Computed values

* Hf(SO4)(OH)2(H2O)3(aq) + H⁺ + HSO4⁻ = Hf(SO4)2(H2O)4(aq) + H2O, ligand, in any protonation state: sulfate: LC-ωPBE-D3(BJ)/SMD//B3LYP-D4 with no outer waters and a literature proton hydration energy (remark: not checked against measurements, and ωB97M-V/SMD's mean absolute error on binding constants is 8.1 log units) log10 equilibrium constant (25 °C) 8.0
* aqueous-phase ligand exchange between [MoOF3(OH)(H2O)] and HF yielding [MoOF4(H2O)] + H2O: PBE0-D3(BJ)/SMD//B3LYP-D4 with 12 explicit outer waters (remark: not checked against measurements, and ωB97M-V/SMD's mean absolute error on binding constants is 1.8 log units; a species often fell apart among outer waters) log10 equilibrium constant (25 °C) -3.8
* Sn(OH)4(H2O)2(aq) + H⁺ + HSO4⁻ = Sn(SO4)(OH)2(H2O)3(aq) + H2O, ligand, in any protonation state: sulfate: LC-ωPBE-D3(BJ)/SMD//B3LYP-D4 with no outer waters and a literature proton hydration energy (remark: not checked against measurements, and ωB97M-V/SMD's mean absolute error on binding constants is 8.1 log units) log10 equilibrium constant (25 °C) 6.0
* aqueous-phase conversion of [Hf(HO2)(O2)(OH)3(H2O)]²⁻ to [Hf(HO2)2(O2)(OH)2]²⁻ with uptake of one H2O2 and release of 2 H2O, ligand, in any protonation state: peroxide: PBE0-D3(BJ)/SMD//B3LYP-D4 with no outer waters (remark: not checked against measurements, and ωB97M-V/SMD's mean absolute error on binding constants is 8.1 log units) log10 equilibrium constant (25 °C) 4.0
* [SiF5(OH)]²⁻ + HF ⇌ [SiF6]²⁻ + H2O in water: r2SCAN-D4/SMD//B3LYP-D4 with no outer waters (remark: not checked against measurements, and ωB97M-V/SMD's mean absolute error on binding constants is 8.1 log units) log10 equilibrium constant (25 °C) 11.6
* aqueous-phase ligand exchange between [Si(OH)4] and C2H4O3 yielding [Si(C2H2O3)(OH)2(H2O)] + H2O, ligand, in any protonation state: glycolate: PBE0-D3(BJ)/SMD//B3LYP-D4 with 12 explicit outer waters (remark: not checked against measurements, and ωB97M-V/SMD's mean absolute error on binding constants is 1.8 log units) log10 equilibrium constant (25 °C) -0.6
* aqueous-phase ligand exchange between [MoO2(OH)2(H2O)] and C2H5NO2 yielding [MoO2(C2H4NO2)(OH)(H2O)] + H2O, ligand, in any protonation state: glycinate: ωB97M-V/SMD//B3LYP-D4 with 12 explicit outer waters plus a DLPNO-CCSD(T) correction found without them (remark: not checked against measurements, and ωB97M-V/SMD's mean absolute error on binding constants is 1.8 log units) log10 equilibrium constant (25 °C) 4.0
* reaction [SiF3(OH)(H2O)] + HF ⇌ [SiF4(H2O)2] in aqueous solution: ωB97M-V/SMD//B3LYP-D4 with no outer waters (remark: not checked against measurements, and ωB97M-V/SMD's mean absolute error on binding constants is 8.1 log units) log10 equilibrium constant (25 °C) 4.9, ΔrG⦵(25 °C) -28.2 kJ mol⁻¹
* the aqueous equilibrium [Ti(OH)4(H2O)2] + C6H13NO4 ⇌ [Ti(C6H11NO4)(OH)2] + 4 H2O, ligand, in any protonation state: bicinate: ωB97M-V/C-PCM//B3LYP-D4 with no outer waters (remark: not checked against measurements, and ωB97M-V/SMD's mean absolute error on binding constants is 8.1 log units) log10 equilibrium constant (25 °C) 15.5
* 1:1 reaction of aqueous [WO4]²⁻ with dissolved C2H2O4 yielding [WO2(C2O4)(OH)2]²⁻, ligand, in any protonation state: oxalate: DLPNO-CCSD(T)/CBS//B3LYP-D4 plus ωB97M-V/SMD solvation with no outer waters (remark: not checked against measurements, and ωB97M-V/SMD's mean absolute error on binding constants is 8.1 log units) log10 equilibrium constant (25 °C) 14.2
* reaction [WO(C2O4)(OH)2(H2O)] + C2H2O4 ⇌ [WO2(C2HO4)(C2H2O4)(OH)(H2O)] in aqueous solution, ligand, in any protonation state: oxalate: PBE0-D3(BJ)/SMD//B3LYP-D4 with 12 explicit outer waters (remark: not checked against measurements, and ωB97M-V/SMD's mean absolute error on binding constants is 1.8 log units; a species often fell apart among outer waters; a species may have a lower form) log10 equilibrium constant (25 °C) -11.2
* reaction [GeF2(OH)3]⁻ + HF ⇌ [GeF3(OH)2]⁻ + H2O in aqueous solution: r2SCAN-D4/SMD//B3LYP-D4 with no outer waters (remark: not checked against measurements, and ωB97M-V/SMD's mean absolute error on binding constants is 8.1 log units) log10 equilibrium constant (25 °C) 6.0
* the aqueous equilibrium [Sb(OH)3] + C5H8O2 ⇌ [Sb(C5H7O2)(OH)2] + H2O, ligand, in any protonation state: acetylacetonate: LC-ωPBE-D3(BJ)/SMD//B3LYP-D4 with no outer waters (remark: not checked against measurements, and ωB97M-V/SMD's mean absolute error on binding constants is 8.1 log units) log10 equilibrium constant (25 °C) -4.7
* the aqueous equilibrium [VO2(H2O)4]⁺ + C2H2O4 ⇌ [VO(C2HO4)(OH)(H2O)2]⁺ + 2 H2O, ligand, in any protonation state: oxalate: r2SCAN-D4/SMD//B3LYP-D4 with no outer waters (remark: not checked against measurements, and ωB97M-V/SMD's mean absolute error on binding constants is 8.1 log units) log10 equilibrium constant (25 °C) 0.2
* [Ti(OH)4(H2O)2](aq) + C3H7NO3 ⇌ [Ti(C3H6NO3)(OH)3(H2O)](aq) + 2 H2O, ligand, in any protonation state: L-serinate: r2SCAN-D4/SMD//B3LYP-D4 with 12 explicit outer waters (remark: not checked against measurements, and ωB97M-V/SMD's mean absolute error on binding constants is 1.8 log units) log10 equilibrium constant (25 °C) 6.4
* 1:1 reaction of aqueous [WO4]²⁻ with dissolved C6H6O2 yielding [WO3(C6H4O2)(H2O)]²⁻, ligand, in any protonation state: catecholate: ωB97M-V/SMD//B3LYP-D4 with no outer waters (remark: not checked against measurements, and ωB97M-V/SMD's mean absolute error on binding constants is 8.1 log units) log10 equilibrium constant (25 °C) 2.1, ΔrG⦵(25 °C) -11.8 kJ mol⁻¹
* [Hf(OH)4(H2O)2](aq) + C3H7NO2 ⇌ [Hf(C3H6NO2)(OH)3(H2O)](aq) + 2 H2O, ligand, in any protonation state: L-alaninate: r2SCAN-D4/SMD//B3LYP-D4 with no outer waters (remark: not checked against measurements, and ωB97M-V/SMD's mean absolute error on binding constants is 8.1 log units) log10 equilibrium constant (25 °C) 5.5
* the aqueous equilibrium [HfF3(OH)(H2O)2] + HF ⇌ [HfF4(H2O)2] + H2O: ωB97M-V/SMD//B3LYP-D4 with no outer waters (remark: not checked against measurements, and ωB97M-V/SMD's mean absolute error on binding constants is 8.1 log units) log10 equilibrium constant (25 °C) 10.4, ΔrG⦵(25 °C) -59.3 kJ mol⁻¹
* reaction [TaO(OH)4(H2O)]⁻ + C2H4O2 ⇌ [Ta(C2H3O2)(OH)5]⁻ + H2O in aqueous solution, ligand, in any protonation state: acetate: r2SCAN-D4/SMD//B3LYP-D4 with no outer waters (remark: not checked against measurements, and ωB97M-V/SMD's mean absolute error on binding constants is 8.1 log units) log10 equilibrium constant (25 °C) 4.9
* aqueous equilibrium [MoO3(OH)]⁻ + C6H6O2 ⇌ [MoO2(C6H4O2)(OH)(H2O)]⁻, ligand, in any protonation state: catecholate: r2SCAN-D4/SMD//B3LYP-D4 with no outer waters (remark: not checked against measurements, and ωB97M-V/SMD's mean absolute error on binding constants is 8.1 log units) log10 equilibrium constant (25 °C) 1.6
* reaction of [WOCl(OH)2(H2O)2] with H⁺ and Cl⁻ in water to give [WOCl2(OH)(H2O)2] and H2O: ωB97M-V/SMD//B3LYP-D4 with no outer waters and a literature proton hydration energy (remark: not checked against measurements, and ωB97M-V/SMD's mean absolute error on binding constants is 8.1 log units) log10 equilibrium constant (25 °C) 4.8, ΔrG⦵(25 °C) -27.4 kJ mol⁻¹
* [WO2F2(OH)2]²⁻ + HF ⇌ [WO2F3(OH)]²⁻ + H2O in water: PBE0-D3(BJ)/SMD//B3LYP-D4 with no outer waters (remark: not checked against measurements, and ωB97M-V/SMD's mean absolute error on binding constants is 8.1 log units) log10 equilibrium constant (25 °C) 8.8
* the aqueous equilibrium [Sn(OH)6]²⁻ + C2H4O2 ⇌ [Sn(C2H3O2)(OH)5]²⁻ + H2O, ligand, in any protonation state: acetate: r2SCAN-D4/SMD//B3LYP-D4 with no outer waters (remark: not checked against measurements, and ωB97M-V/SMD's mean absolute error on binding constants is 8.1 log units) log10 equilibrium constant (25 °C) 5.8
* [HfF4(OH)2]²⁻ + HF ⇌ [HfF5(OH)]²⁻ + H2O in water: r2SCAN-D4/SMD//B3LYP-D4 with no outer waters (remark: not checked against measurements, and ωB97M-V/SMD's mean absolute error on binding constants is 8.1 log units) log10 equilibrium constant (25 °C) 12.1
* aqueous equilibrium [VO(OH)3] + Cl⁻ + H2O + H⁺ ⇌ [VO2Cl(H2O)3]: LC-ωPBE-D3(BJ)/SMD//B3LYP-D4 with no outer waters and a literature proton hydration energy (remark: not checked against measurements, and ωB97M-V/SMD's mean absolute error on binding constants is 8.1 log units) log10 equilibrium constant (25 °C) 0.2
* reaction [MoO2(OH)2(H2O)] + H4SiO4 ⇌ [MoO2(H3SiO4)(OH)(H2O)2] in aqueous solution, ligand, in any protonation state: silicate: ωB97M-V/SMD//B3LYP-D4 with no outer waters (remark: not checked against measurements, and ωB97M-V/SMD's mean absolute error on binding constants is 8.1 log units) log10 equilibrium constant (25 °C) -0.8, ΔrG⦵(25 °C) 4.5 kJ mol⁻¹
* the aqueous equilibrium [MoO3(OH)]⁻ + C4H6O6 ⇌ [MoO2(C4H4O6)(OH)(H2O)]⁻, ligand, in any protonation state: L-tartrate: ωB97M-V/SMD//B3LYP-D4 with 12 explicit outer waters (remark: not checked against measurements, and ωB97M-V/SMD's mean absolute error on binding constants is 1.8 log units) log10 equilibrium constant (25 °C) 2.7, ΔrG⦵(25 °C) -15.5 kJ mol⁻¹
* [Si(C2HO4)(OH)3(H2O)](aq) + C2H2O4 ⇌ [Si(C2O4)2(H2O)2](aq) + 2 H2O, ligand, in any protonation state: oxalate: ωB97M-V/SMD//B3LYP-D4 with no outer waters (remark: not checked against measurements, and ωB97M-V/SMD's mean absolute error on binding constants is 8.1 log units) log10 equilibrium constant (25 °C) 0.9, ΔrG⦵(25 °C) -5.3 kJ mol⁻¹
* [NbO(OH)3(H2O)2](aq) + C5H8O2 ⇌ [NbO(C5H7O2)(OH)2(H2O)](aq) + 2 H2O, ligand, in any protonation state: acetylacetonate: ωB97M-V/C-PCM//B3LYP-D4 with no outer waters (remark: not checked against measurements, and ωB97M-V/SMD's mean absolute error on binding constants is 8.1 log units) log10 equilibrium constant (25 °C) 6.9
* aqueous equilibrium [SiO(OH)3]⁻ + C2H5NO2 ⇌ [Si(C2H4NO2)(OH)4]⁻, ligand, in any protonation state: glycinate: ωB97M-V/SMD//B3LYP-D4 with no outer waters (remark: not checked against measurements, and ωB97M-V/SMD's mean absolute error on binding constants is 8.1 log units) log10 equilibrium constant (25 °C) -1.0, ΔrG⦵(25 °C) 5.6 kJ mol⁻¹
* H⁺-consuming reaction of aqueous [VO2(OH)2]⁻ with Cl⁻ yielding [VO2Cl(OH)]⁻ + H2O: ωB97M-V/SMD//B3LYP-D4 with 12 explicit outer waters (remark: not checked against measurements, and ωB97M-V/SMD's mean absolute error on binding constants is 1.8 log units) log10 equilibrium constant (25 °C) 0.5, ΔrG⦵(25 °C) -3.0 kJ mol⁻¹
* aqueous-phase ligand exchange between [NbO(OH)3(H2O)2] and H3PO4 yielding [NbO(H2PO4)(OH)2(H2O)2] + H2O, ligand, in any protonation state: phosphate: PBE0-D3(BJ)/SMD//B3LYP-D4 with 12 explicit outer waters (remark: not checked against measurements, and ωB97M-V/SMD's mean absolute error on binding constants is 1.8 log units) log10 equilibrium constant (25 °C) 3.3